{"formula": "YReFe2Si2", "sg": "Cmmm", "case": "keeping the YReRu2Si2 lattice", "xc": "LDA", "magnetic moment [μB/atom]": 0.44}
{"formula": "SrVGe3O9", "sg": "P-6c2", "xc": "PBE+U", "magnetic moment [μB/atom]": 0.00}
{"formula": "ErNbO4", "sg": "I-4m2", "case": "-2% biaxial strain in the (001) plane", "xc": "PBEsol", "magnetic moment [μB/atom]": 0.50}
{"formula": "VSnSe4", "sg": "P3m1", "xc": "PBE+D3(BJ)", "magnetic moment [μB/atom]": 0.18}
{"formula": "Ba2AsVO6", "sg": "Amm2", "xc": "HSE06", "remark": "doubtful: the k-mesh, or the interpolation on it, may be too coarse", "magnetic moment [μB/atom]": 0.08}
{"formula": "Fe7Sn4", "sg": "P-6m2", "xc": "PBE", "magnetic moment [μB/atom]": 1.40}
{"formula": "Sc3FeC4", "sg": "Immm", "xc": "PBE", "magnetic moment [μB/atom]": 0.07}
{"formula": "Cd2MnS3", "sg": "Imm2", "xc": "PBEsol", "magnetic moment [μB/atom]": 0.83}
{"formula": "TiPS3", "sg": "R-3", "xc": "r2SCAN+rVV10", "magnetic moment [μB/atom]": 0.20}
{"formula": "SnGeRhVTe6", "case": "sheet, +1.2% biaxial strain in its plane", "xc": "PBEsol+U", "magnetic moment [μB/atom]": 0.20}
{"formula": "TaCo", "sg": "Pm-3m", "xc": "PBEsol", "magnetic moment [μB/atom]": 0.00}
{"formula": "LaFeO3", "sg": "Pm-3m", "xc": "TPSS", "magnetic moment [μB/atom]": 0.52, "experiment": "LaFeO3 (orthorhombic perovskite, Pnma): saturation moment per atom = 0.0088 μB (single crystal, in a saturating field, weak ferromagnetic moment of canted antiferromagnet)"}